| crystal | system | theory | remark | initial-state C 1s binding-energy shift caused by the defect (one atom 0.0 Å from the defect's centre) [eV] | initial-state Si 2p binding-energy shift caused by the defect (mean over 3 atoms 1.8 Å from the defect's centre) [eV] | initial-state C 1s binding-energy shift caused by the defect (mean over 3 atoms 3.0 Å from the defect's centre) [eV] | initial-state Si 2p binding-energy shift caused by the defect (one atom 3.0 Å from the defect's centre) [eV] | initial-state C 1s binding-energy shift caused by the defect (mean over 6 atoms 3.1 Å from the defect's centre) [eV] | initial-state O 1s binding-energy shift caused by the defect (mean over 2 atoms 3.2 Å from the defect's centre) [eV] |
|---|---|---|---|---|---|---|---|---|---|
| SiO2 on the polar faces of 4H-SiC (model 2) | C dangling bond (backed by three Si) (charge -1; 0.8 Å into the 4H-SiC from the interface at the C face (000-1) of 4H-SiC; nearest its centre are C at 0.0 Å, Si at 1.8 Å and Si at 1.8 Å) in a stack | PBEsol on HSE06 geometries | atoms' shifts narrowly missed their lab check; one small model of the interface | -1.63 | -0.83 | -0.60 | -0.46 | -0.53 | -0.67 |